Simulation summary

## tetragonal Y2PdZnSn4 (space group P4/mmm)
DFT (PBE) results
remark: doubtful: it includes the strain energy of another functional's geometry
formation energy: -0.51 eV/atom

## monoclinic Li2ScYS4 (space group C2/m)
DFT-LDA results
remark: doubtful: it includes the strain energy of another functional's geometry
formation energy: -1.96 eV/atom

## trigonal HgMgSe2 (space group P3m1)
DFT (PBEsol) results
formation energy: -0.69 eV/atom

## rhombohedral Li8TiO6 (space group R-3)
DFT (PBEsol) results
formation energy: -2.23 eV/atom

## RuCoPtSi6 (space group Imm2)
PET-OMat-S (machine-learned potential) results
remark: doubtful: it relaxed to a cell whose proportions differ from the given one's by over 8%
formation energy: -0.42 eV/atom

## orthorhombic CdVO3 (space group Cmmm)
DFT-LDA results
formation energy: -1.69 eV/atom

## trigonal HgSiCS (space group P3m1)
RPBE results
formation energy: 0.26 eV/atom

## orthorhombic BeSrF4 (space group Pmmn)
DFT-LDA results
remark: doubtful: it includes the strain energy of another functional's geometry
formation energy: -3.76 eV/atom